Simulation summary

We ran r2SCAN meta-GGA on interstitial carbon diffusion in bixbyite scandium oxide (path: the lowest for long-range travel, charge +4) (remark: a rival form or path lies close; not checked against measurements) and found that its migration barrier at a hydrostatic volumetric strain of -1.5% is 1.919 eV, its migration barrier at a hydrostatic volumetric strain of +1.5% is 1.956 eV, its migration energy at -2% biaxial strain in the (001) plane for the most favorable orientation is 1.780 eV, its migration energy at +2% biaxial strain in the (001) plane for the most favorable orientation is 1.757 eV, its Em under [110] uniaxial stress at -1% strain (most favourable orientation) is 1.888 eV and its Em under [110] uniaxial stress at +1% strain (most favourable orientation) is 1.934 eV.
When the germanium–vacancy pair moving on the titanium sublattice in C54 titanium disilicide (path: the lowest for long-range travel along one line) is calculated with DFT (PBEsol) (remark: a rival form or path lies close; not checked against measurements), the migration barrier at a hydrostatic volumetric strain of -1.5% is 3.625 eV, the migration barrier at a hydrostatic volumetric strain of +1.5% is 3.276 eV, the Em at +2% biaxial (001) in-plane strain is 3.127 eV, the activation energy for migration with uniaxial stress along [100] giving -1% strain is 3.487 eV and the activation energy for migration with uniaxial stress along [100] giving +1% strain is 3.400 eV.
When the gold–vacancy pair moving on the rhodium sublattice in rhodium (path: the lowest for long-range travel) is calculated with DFT (PBEsol) (remark: this method missed its lab check), the migration barrier at a hydrostatic volumetric strain of -1.5% is 2.135 eV, the migration barrier at a hydrostatic volumetric strain of +1.5% is 1.979 eV, the migration energy at -2% biaxial strain in the (111) plane for the most favorable orientation is 2.129 eV, the migration energy at +2% biaxial strain in the (111) plane for the most favorable orientation is 1.856 eV, the Em under [100] uniaxial stress at -1% strain (most favourable orientation) is 2.009 eV and the Em under [100] uniaxial stress at +1% strain (most favourable orientation) is 1.927 eV.
When the ruthenium–vacancy pair moving on the tungsten sublattice in tungsten (path: the lowest for long-range travel) is calculated with DFT (PBEsol) (remark: this method missed its lab check), the migration barrier at a hydrostatic volumetric strain of -1.5% is 1.668 eV, the migration barrier at a hydrostatic volumetric strain of +1.5% is 1.650 eV, the migration energy at -2% biaxial strain in the (110) plane for the most favorable orientation is 1.560 eV, the migration energy at +2% biaxial strain in the (110) plane for the most favorable orientation is 1.496 eV, the Em under [100] uniaxial stress at -1% strain (most favourable orientation) is 1.645 eV and the Em under [100] uniaxial stress at +1% strain (most favourable orientation) is 1.632 eV.
We ran r2SCAN meta-GGA on interstitial hafnium diffusion in silicon (path: the lowest for long-range travel, charge 0) (remark: a change of spin could lower the barrier; this method missed its lab check) and found that its migration barrier at a hydrostatic volumetric strain of -1.5% is 2.354 eV, its migration barrier at a hydrostatic volumetric strain of +1.5% is 2.157 eV, its migration energy at -2% biaxial strain in the (001) plane for the most favorable orientation is 2.322 eV, its migration energy at +2% biaxial strain in the (001) plane for the most favorable orientation is 2.049 eV, its Em under [110] uniaxial stress at -1% strain (most favourable orientation) is 2.220 eV and its Em under [110] uniaxial stress at +1% strain (most favourable orientation) is 2.147 eV.
We ran r2SCAN meta-GGA on interstitial chlorine diffusion in gallium phosphide (path: the lowest for long-range travel, charge +1) (remark: a rival form or path lies close; not checked against measurements) and found that its migration barrier at a hydrostatic volumetric strain of -1.5% is 1.154 eV, its migration barrier at a hydrostatic volumetric strain of +1.5% is 1.102 eV, its migration energy at -2% biaxial strain in the (001) plane for the most favorable orientation is 1.106 eV, its migration energy at +2% biaxial strain in the (001) plane for the most favorable orientation is 1.053 eV, its Em under [110] uniaxial stress at -1% strain (most favourable orientation) is 1.133 eV and its Em under [110] uniaxial stress at +1% strain (most favourable orientation) is 1.166 eV.
When the tungsten–vacancy pair moving on the tantalum sublattice in tantalum (Im-3m) (path: the lowest for long-range travel) is calculated with DFT (PBEsol) (remark: this method missed its lab check), the migration barrier at a hydrostatic volumetric strain of -1.5% is 1.467 eV, the migration barrier at a hydrostatic volumetric strain of +1.5% is 1.439 eV, the migration energy at -2% biaxial strain in the (110) plane for the most favorable orientation is 1.419 eV, the migration energy at +2% biaxial strain in the (110) plane for the most favorable orientation is 1.352 eV, the Em under [100] uniaxial stress at -1% strain (most favourable orientation) is 1.457 eV and the Em under [100] uniaxial stress at +1% strain (most favourable orientation) is 1.449 eV.
We ran r2SCAN meta-GGA on Ru migration by the interstitial mechanism in alpha-Al2O3 (R-3c) (path: the lowest for long-range travel within one plane, charge +1) (remark: a rival form or path lies close; the supercell may bias an open shell's anisotropy; not checked against measurements) and found that its migration barrier at a hydrostatic volumetric strain of -1.5% is 2.887 eV, its migration barrier at a hydrostatic volumetric strain of +1.5% is 2.691 eV, its Em at -2% biaxial (001) in-plane strain is 2.737 eV, its Em at +2% biaxial (001) in-plane strain is 2.740 eV, its Em under [100] uniaxial stress at -1% strain (most favourable orientation) is 2.759 eV and its Em under [100] uniaxial stress at +1% strain (most favourable orientation) is 2.746 eV.
When interstitial fluorine diffusion in germanium (path: the lowest for long-range travel, charge -1) is calculated with r2SCAN meta-GGA (remark: this method missed its lab check), the migration barrier at a hydrostatic volumetric strain of -1.5% is 0.680 eV, the migration barrier at a hydrostatic volumetric strain of +1.5% is 0.645 eV, the migration energy at -2% biaxial strain in the (001) plane for the most favorable orientation is 0.684 eV, the migration energy at +2% biaxial strain in the (001) plane for the most favorable orientation is 0.623 eV, the Em under [110] uniaxial stress at -1% strain (most favourable orientation) is 0.637 eV and the Em under [110] uniaxial stress at +1% strain (most favourable orientation) is 0.622 eV.
We ran r2SCAN meta-GGA on interstitial boron diffusion in polar orthorhombic hafnium oxide (Pca2_1) (path: the lowest for long-range travel along one line, charge -1) (remark: a rival form or path lies close; not checked against measurements) and found that its migration barrier at a hydrostatic volumetric strain of -1.5% is 1.299 eV, its migration barrier at a hydrostatic volumetric strain of +1.5% is 1.119 eV, its Em at -2% biaxial (001) in-plane strain is 1.235 eV, its Em at +2% biaxial (001) in-plane strain is 1.179 eV, its activation energy for migration with uniaxial stress along [100] giving -1% strain is 1.224 eV and its activation energy for migration with uniaxial stress along [100] giving +1% strain is 1.195 eV.
We ran r2SCAN meta-GGA on N migration by the interstitial mechanism in rhombohedral LaAlO3 (R-3c) (path: the lowest for long-range travel, charge -1) (remark: rough, as the host's stress is far from linear; a rival form or path lies close; not checked against measurements) and found that its migration barrier at a hydrostatic volumetric strain of -1.5% is 1.205 eV, its migration barrier at a hydrostatic volumetric strain of +1.5% is 1.146 eV, its Em at +2% biaxial (001) in-plane strain is 1.173 eV and its Em under [100] uniaxial stress at -1% strain (most favourable orientation) is 1.288 eV.
We ran r2SCAN meta-GGA on the aluminum–vacancy pair moving on the gallium sublattice in gallium nitride (path: the lowest for long-range travel within one plane, charge -3) (remark: a rival form or path lies close; not checked against measurements) and found that its migration barrier at a hydrostatic volumetric strain of -1.5% is 2.191 eV, its migration barrier at a hydrostatic volumetric strain of +1.5% is 2.313 eV, its Em at -2% biaxial (001) in-plane strain is 2.091 eV, its Em at +2% biaxial (001) in-plane strain is 2.400 eV, its Em under [100] uniaxial stress at -1% strain (most favourable orientation) is 2.128 eV and its Em under [100] uniaxial stress at +1% strain (most favourable orientation) is 2.230 eV.
When interstitial aluminum diffusion in 4H-silicon carbide (P6_3mc) (path: the lowest for long-range travel within one plane, charge +1) is calculated with r2SCAN meta-GGA (remark: a rival form or path lies close; not checked against measurements), the migration barrier at a hydrostatic volumetric strain of -1.5% is 1.299 eV, the migration barrier at a hydrostatic volumetric strain of +1.5% is 1.262 eV, the Em at -2% biaxial (001) in-plane strain is 1.593 eV, the Em at +2% biaxial (001) in-plane strain is 0.983 eV, the Em under [100] uniaxial stress at -1% strain (most favourable orientation) is 1.222 eV and the Em under [100] uniaxial stress at +1% strain (most favourable orientation) is 1.126 eV.
When interstitial cobalt diffusion in A-lanthanum oxide (path: the lowest for long-range travel within one plane, charge 0) is calculated with r2SCAN meta-GGA (remark: a rival form or path lies close; the supercell may bias an open shell's anisotropy; not checked against measurements), the migration barrier at a hydrostatic volumetric strain of -1.5% is 0.570 eV, the migration barrier at a hydrostatic volumetric strain of +1.5% is 0.648 eV, the Em at -2% biaxial (001) in-plane strain is 0.286 eV, the Em at +2% biaxial (001) in-plane strain is 0.882 eV, the Em under [100] uniaxial stress at -1% strain (most favourable orientation) is 0.563 eV and the Em under [100] uniaxial stress at +1% strain (most favourable orientation) is 0.652 eV.
When interstitial phosphorus diffusion in zinc-blende Si0.5Ge0.5 (an ordered alloy, path: the lowest for long-range travel, charge -1) is calculated with r2SCAN meta-GGA (remark: a rival form or path lies close; not checked against measurements), the migration barrier at a hydrostatic volumetric strain of -1.5% is 0.665 eV, the migration barrier at a hydrostatic volumetric strain of +1.5% is 0.653 eV, the migration energy at +2% biaxial strain in the (001) plane for the most favorable orientation is 0.502 eV, the Em under [110] uniaxial stress at -1% strain (most favourable orientation) is 0.609 eV and the Em under [110] uniaxial stress at +1% strain (most favourable orientation) is 0.654 eV.
When the nitrogen–vacancy pair moving on the oxygen sublattice in baddeleyite (zirconia) (path: the lowest for long-range travel along one line, charge -1) is calculated with r2SCAN meta-GGA (remark: a rival form or path lies close; not checked against measurements), the migration barrier at a hydrostatic volumetric strain of -1.5% is 2.676 eV, the migration barrier at a hydrostatic volumetric strain of +1.5% is 2.754 eV, the Em at -2% biaxial (001) in-plane strain is 2.702 eV, the Em at +2% biaxial (001) in-plane strain is 2.697 eV, the activation energy for migration with uniaxial stress along [100] giving -1% strain is 2.688 eV and the activation energy for migration with uniaxial stress along [100] giving +1% strain is 2.726 eV.
We ran r2SCAN meta-GGA on interstitial copper diffusion in zinc-blende ZnS (path: the lowest for long-range travel, charge +1) (remark: not checked against measurements) and found that its migration barrier at a hydrostatic volumetric strain of -1.5% is 0.480 eV, its migration barrier at a hydrostatic volumetric strain of +1.5% is 0.506 eV, its migration energy at -2% biaxial strain in the (001) plane for the most favorable orientation is 0.458 eV, its migration energy at +2% biaxial strain in the (001) plane for the most favorable orientation is 0.477 eV, its Em under [110] uniaxial stress at -1% strain (most favourable orientation) is 0.480 eV and its Em under [110] uniaxial stress at +1% strain (most favourable orientation) is 0.491 eV.
When interstitial chromium diffusion in ordered Hf0.5Zr0.5O2 (Pc) (an ordered alloy, path: the lowest for long-range travel along one line, charge +3) is calculated with r2SCAN meta-GGA (remark: a rival form or path lies close; the supercell may bias an open shell's anisotropy; not checked against measurements), the migration barrier at a hydrostatic volumetric strain of -1.5% is 3.317 eV, the migration barrier at a hydrostatic volumetric strain of +1.5% is 3.456 eV, the Em at -2% biaxial (001) in-plane strain is 3.246 eV, the Em at +2% biaxial (001) in-plane strain is 3.573 eV, the activation energy for migration with uniaxial stress along [100] giving -1% strain is 3.334 eV and the activation energy for migration with uniaxial stress along [100] giving +1% strain is 3.449 eV.
We ran DFT (PBEsol) on interstitial oxygen diffusion in CaF2-type cobalt disilicide (path: the lowest for long-range travel) (remark: not checked against measurements) and found that its migration barrier at a hydrostatic volumetric strain of -1.5% is 0.883 eV, its migration barrier at a hydrostatic volumetric strain of +1.5% is 0.887 eV, its migration energy at -2% biaxial strain in the (001) plane for the most favorable orientation is 1.001 eV, its migration energy at +2% biaxial strain in the (001) plane for the most favorable orientation is 0.930 eV, its Em under [100] uniaxial stress at -1% strain (most favourable orientation) is 0.909 eV and its Em under [100] uniaxial stress at +1% strain (most favourable orientation) is 0.930 eV.
We ran r2SCAN meta-GGA on interstitial boron diffusion in anatase (titanium dioxide) (path: the lowest for long-range travel, charge +3) (remark: not checked against measurements) and found that its migration barrier at a hydrostatic volumetric strain of -1.5% is 1.189 eV, its migration barrier at a hydrostatic volumetric strain of +1.5% is 1.116 eV, its Em at -2% biaxial (001) in-plane strain is 1.259 eV, its Em at +2% biaxial (001) in-plane strain is 0.974 eV, its Em under [100] uniaxial stress at -1% strain (most favourable orientation) is 1.188 eV and its Em under [100] uniaxial stress at +1% strain (most favourable orientation) is 1.133 eV.
When interstitial aluminum diffusion in cubic diamond (carbon) (path: the lowest for long-range travel, charge +3) is calculated with r2SCAN meta-GGA (remark: this method missed its lab check), the migration barrier at a hydrostatic volumetric strain of -1.5% is 1.951 eV, the migration barrier at a hydrostatic volumetric strain of +1.5% is 1.818 eV, the migration energy at -2% biaxial strain in the (001) plane for the most favorable orientation is 2.038 eV, the migration energy at +2% biaxial strain in the (001) plane for the most favorable orientation is 1.722 eV, the Em under [110] uniaxial stress at -1% strain (most favourable orientation) is 1.797 eV and the Em under [110] uniaxial stress at +1% strain (most favourable orientation) is 1.724 eV.
We ran DFT (PBEsol) on the zirconium–vacancy pair moving on the titanium sublattice in titanium nitride (path: the lowest for long-range travel) (remark: a rival form or path lies close; not checked against measurements) and found that its migration barrier at a hydrostatic volumetric strain of -1.5% is 4.698 eV, its migration barrier at a hydrostatic volumetric strain of +1.5% is 4.483 eV, its migration energy at -2% biaxial strain in the (001) plane for the most favorable orientation is 4.506 eV, its migration energy at +2% biaxial strain in the (001) plane for the most favorable orientation is 3.949 eV, its Em under [100] uniaxial stress at -1% strain (most favourable orientation) is 4.457 eV and its Em under [100] uniaxial stress at +1% strain (most favourable orientation) is 4.448 eV.
We ran r2SCAN meta-GGA on interstitial gold diffusion in β-silicon nitride (P6_3/m) (path: the lowest for long-range travel along one line, charge -1) (remark: not checked against measurements) and found that its migration barrier at a hydrostatic volumetric strain of -1.5% is 0.212 eV, its migration barrier at a hydrostatic volumetric strain of +1.5% is 0.225 eV, its Em at -2% biaxial (001) in-plane strain is 0.232 eV, its Em at +2% biaxial (001) in-plane strain is 0.198 eV, its activation energy for migration with uniaxial stress along [100] giving -1% strain is 0.227 eV and its activation energy for migration with uniaxial stress along [100] giving +1% strain is 0.223 eV.
We ran r2SCAN meta-GGA on interstitial gallium diffusion in α-quartz silica (path: the lowest for long-range travel along one line, charge +3) (remark: a rival form or path lies close; not checked against measurements) and found that its migration barrier at a hydrostatic volumetric strain of -1.5% is 0.183 eV, its migration barrier at a hydrostatic volumetric strain of +1.5% is 0.209 eV, its Em at -2% biaxial (001) in-plane strain is 0.229 eV, its Em at +2% biaxial (001) in-plane strain is 0.171 eV, its Em under [100] uniaxial stress at -1% strain (most favourable orientation) is 0.173 eV and its Em under [100] uniaxial stress at +1% strain (most favourable orientation) is 0.181 eV.